Computed values

- bare Cu(111) surface, reaction [C4H9S]* + Hf(OtBu)4 → OtBu* + [C4H9S]Hf(OtBu)3* (Hf(OtBu)4 = tetrakis(tert-butoxo)hafnium) at a full inhibitor layer of butanethiol (bound by BuSH → C4H9S* + ½ H2; 6.1 per nm²), 1.48 nm² cell: r2SCAN+rVV10 (remark: a surface atom is drawn up, over an unknown barrier; an inhibitor lifts off the surface, over an unknown barrier; an unconfirmed saddle) Bader charge on the reacting Cu atom in the transition state 0.48 e, Bader charge on the reacting S atom in the transition state -0.53 e, Bader charge on the reacting Hf atom in the transition state 2.51 e, Bader charge on the reacting O atom in the transition state -1.16 e